Calculated properties

bare Ru(0001) versus amorphous SiO2 with 4.1 OH per nm², initial uptake of tricarbonyl(trimethylenemethane)ruthenium after the inhibitor trimethoxy(propyl)silane (100 Pa; a full layer wherever it stays), precursor at 10 Pa by transition-state theory on r²SCAN+rVV10 (no better than guessing on published processes) (remark: this method missed its lab check on sticking probabilities; first steps on ideal surfaces, not a film's selectivity; one patch of a glass that a learned potential made; the reference surface relaxed to a lower form; the slab has a lower form; this approach missed its lab check on selectivity; uptake on Ru(0001) may be too high) => log10 of the uptake rate on Ru(0001) over that on SiO2 (150 °C) 1.2